Simulation summary

Sm$_3$Hg$_8$ (space group R$\bar{3}$m); r²SCAN+rVV10; ratio of the second-greatest to the greatest of the three principal plasma energies: 1; share of sunlight that a flat surface absorbs: 36 %; transmittance of daylight through a film 10 nm thick: 20 %; plasmonic quality −ε1/ε2 at 633 nm: 0.27; reflectance at 633 nm: 62 %; contrast of the reflectance between polarisations at 633 nm: 6 points
Ca$_2$CuCoN$_2$ (space group Pmmm); r²SCAN; density: 4.25 g/cm³; energy above competing phases: 6 meV/atom; cohesive energy: 4.41 eV/atom
CrSbO$_4$ (space group Cmmm), start: r²SCAN; spin-polarised G0W0 from r²SCAN; margin from the conduction edge up to the lowest empty d level by G0W0 from r2SCAN: 0.02 eV
Rb2CoF4 (space group I4/mmm); r²SCAN; density: 4.34 g/cm³; energy above competing phases: -12 meV/atom; cohesive energy: 4.08 eV/atom